| compound | case | theory | remark | shortest bond length N-H [Å] | longest bond length N-H [Å] | bond length N-Al (to the surface) [Å] | height above the adsorbate-free surface's top heavy atom [Å] |
|---|---|---|---|---|---|---|---|
| bare amorphous Al2O3 | N atom (bonded to 3 H, and to Al of the surface) of intact adsorbed NH3, coverage 0.90 per nm² | r²SCAN+rVV10 | one small patch, and a learned potential made the glass | 1.01 | 1.02 | 2.00 | 1.5 |